Simulation summary

Task: estimate the r²SCAN result for Ag2TeS (C2).
Answer: interband contribution to ε_2 at 3 eV 3.2 and interband contribution to ε_2 at 5 eV 8.1

Task: estimate the r²SCAN result for HfTi2Ni4Sb4 (No. 121).
Answer: K/G 1.80, longitudinal wave speed c_L 5.20 km/s, transverse elastic wave velocity v_t 2.94 km/s, average sound speed v_avg 3.27 km/s, Debye temperature (Θ_D) 366 K and κ_min 0.87 W m-1 K-1

Q: What does r²SCAN+rVV10 give for Sr4SnTe5 (No. 139)?
A: The elastic shear modulus is 23.1 GPa, the modulus of elasticity is 57.6 GPa, the Poisson's ratio is 0.25, the volumetric mass density is 5.09 g/cm3, the B is 38.1 GPa and the universal anisotropic index is 1.5.

Task: estimate the r²SCAN result for SrLaPt2As2 (No. 164).
Answer: As 4s electron count per atom (filled states) 1.6, E_F-referenced center of mass of the occupied As 4s partial DOS -11.26 eV, As 4p electron count per atom (filled states) 3.9 and E_F-referenced center of mass of the occupied As 4p partial DOS -3.17 eV

Q: What does r²SCAN give for VNi6Ge (No. 123)?
A: The worst-axis ρ_0λ is 19.7 ×10⁻¹⁶ Ω m² and the current spin polarisation P is 17 %.

Q: What does r²SCAN give for Sm3NiGaS7 (P63)?
A: The second-order elastic constant C11 is 110 GPa, the second-order elastic constant C12 is 34.3 GPa, the second-order elastic constant C13 is 49.8 GPa, the second-order elastic constant C33 is 99.3 GPa and the second-order elastic constant C44 is 38.6 GPa.

Task: estimate the r²SCAN result for ScZrFeNi (No. 99) (remark: metallic, and in good metals electrons carry most of the heat).
Answer: K/G 2.22, longitudinal wave speed c_L 5.17 km/s, transverse elastic wave velocity v_t 2.74 km/s, average sound speed v_avg 3.07 km/s, Debye temperature (Θ_D) 362 K and κ_min 0.93 W m-1 K-1

Q: What does r²SCAN give for Zr2MoAl3 (R-3m)?
A: The μ_0M_s is 0.037 T and the spin polarisation at the Fermi level is -9 %.

Task: estimate the HSE06 result for Ba5Pt2AlO11 (Pnma).
Answer: computed band gap 0.78 eV

Task: estimate the r²SCAN result for Na2UB2O7 (No. 15).
Answer: mean Na Bader volume 8.6 Å3, mean U Bader volume 14.6 Å3, mean B Bader volume 1.6 Å3 and mean O Bader volume 16.3 Å3

Q: What does r²SCAN+rVV10 give for C7H20Cl3CoN4O5 (No. 7)?
A: The m_e* (5° from [100]) is 4.4 mₑ, the electron effective mass along the b axis is 30 mₑ and the electron effective mass along a direction 5° from the reciprocal axis c* is 39 mₑ.

Task: estimate the r²SCAN+rVV10 result for Cs3Pb2I7 (No. 139).
Answer: ΔH_f -1.25 eV atom⁻¹

Q: What does r²SCAN give for KAc(SO4)2 (No. 2)?
A: The mean K Bader volume is 18.4 Å3, the mean Ac Bader volume is 21.2 Å3, the mean S Bader volume is 3.4 Å3 and the mean O Bader volume is 15.1 Å3.

Q: What does r²SCAN+rVV10 give for C22H16N6O10Zn (P-1)?
A: The m_e* (13° from [100]) is 4.6 mₑ, the electron effective mass along a direction 14° from the reciprocal axis c* is 8.9 mₑ and the electron effective mass at 23° from the b axis is 9.1 mₑ.

Q: What does r²SCAN give for Pd8PtAs2 (C2/m)?
A: The reflectance at 450 nm is 55 %, the reflectance at 550 nm is 58 %, the reflectance at 633 nm is 62 % and the reflectance at 650 nm is 63 %.

Q: What does r²SCAN give for AmP (No. 225)?
A: The DOS(E_F) is 1.26 per eV per atom.